DFT results

Q: What does PBE0-D3(BJ)/SMD//B3LYP-D4 with 12 explicit outer waters give for the aqueous equilibrium [SbF4(OH)2]⁻ + HF ⇌ [SbF5(OH)]⁻ + H2O (remark: not checked against measurements, and ωB97M-V/SMD's mean absolute error on binding constants is 1.8 log units)?
A: The decimal logarithm of the equilibrium constant K at 25 °C is -1.0.